DFT results

| Crystal | Symmetry | System | Theory | Remark | Result |
|---|---|---|---|---|---|
| Si | - | F_i–Pt_Si center, charge state +1 | DFT (r2SCAN) | such values missed their lab check; one k-point can split like atoms by about 0.3 eV; the frozen core may make Si's shifts 10 to 20% too large | ΔEB(Si 2p) relative to the perfect crystal (initial state, mean of 3 atoms 2.3 Å from the defect centre) 0.69 eV; initial-state shift in Si 2p core-electron binding energy (ΔCEBE) from its perfect-crystal value, for a single atom 2.9 Å from the defect center 0.84 eV; Si 2p binding energy shift from the defect-free crystal in the initial-state approximation, for one atom 3.8 Å from the defect centre (lower value of 2 site types at this distance) 0.31 eV; initial-state ΔEB(Si 2p) w.r.t. perfect crystal (avg. of 3 atoms at r = 3.8 Å from defect center, higher-valued of 2 site types at this r) 0.37 eV; ΔEB(Si 2p) relative to the perfect crystal (initial state, mean of 3 atoms 4.1 Å from the defect centre) 0.07 eV; ΔEB(Si 2p) relative to the perfect crystal (initial state, mean of 3 atoms 4.4 Å from the defect centre) 0.32 eV |
| α-quartz SiO2 | P3_221 | C_Si–C_O center, charge state 0 | DFT (r2SCAN) | such values missed their lab check; the frozen core may make Si's shifts 10 to 20% too large | initial-state shift in Si 2p core-electron binding energy (ΔCEBE) from its perfect-crystal value, for a single atom 2.0 Å from the defect center -0.21 eV; initial-state shift in Si 2p core-electron binding energy (ΔCEBE) from its perfect-crystal value, for a single atom 3.1 Å from the defect center 0.34 eV; initial-state shift in Si 2p core-electron binding energy (ΔCEBE) from its perfect-crystal value, for a single atom 3.4 Å from the defect center 0.06 eV; initial-state shift in Si 2p core-electron binding energy (ΔCEBE) from its perfect-crystal value, for a single atom 3.6 Å from the defect center 0.35 eV; initial-state shift in Si 2p core-electron binding energy (ΔCEBE) from its perfect-crystal value, for a single atom 4.0 Å from the defect center 0.04 eV |
| beta-Si3N4 | P6_3/m | Ir_i, charge state -1 | DFT (r2SCAN) | such values missed their lab check; the frozen core may make Si's shifts 10 to 20% too large | initial-state shift in Si 2p core-electron binding energy (ΔCEBE) from its perfect-crystal value, for a single atom 2.3 Å from the defect center -0.59 eV; ΔEB(Si 2p) relative to the perfect crystal (initial state, mean of 2 atoms 2.5 Å from the defect centre) -0.51 eV; initial-state shift in Si 2p core-electron binding energy (ΔCEBE) from its perfect-crystal value, for a single atom 2.7 Å from the defect center -0.47 eV; ΔEB(Si 2p) relative to the perfect crystal (initial state, mean of 2 atoms 3.2 Å from the defect centre) -0.23 eV; initial-state shift in Si 2p core-electron binding energy (ΔCEBE) from its perfect-crystal value, for a single atom 3.3 Å from the defect center -0.20 eV; ΔEB(Si 2p) relative to the perfect crystal (initial state, mean of 2 atoms 3.8 Å from the defect centre) -0.70 eV |
| 4H-SiC | - | F_C, 4H host, defect of charge +3 at the C site having 4 Si atoms between 1.88 and 1.90 Å away | DFT (r2SCAN) | such values missed their lab check; the frozen core may make Si's shifts 10 to 20% too large | initial-state shift in Si 2p core-electron binding energy (ΔCEBE) from its perfect-crystal value, for a single atom 1.9 Å from the defect center 2.15 eV; ΔEB(Si 2p) relative to the perfect crystal (initial state, mean of 3 atoms 2.3 Å from the defect centre) 2.08 eV |
| sinoite (Si2N2O) | - | P_Si–F_O center, charge state 0 | DFT (r2SCAN) | such values missed their lab check; the frozen core may make Si's shifts 10 to 20% too large | initial-state shift in Si 2p core-electron binding energy (ΔCEBE) from its perfect-crystal value, for a single atom 5.3 Å from the defect center -0.12 eV |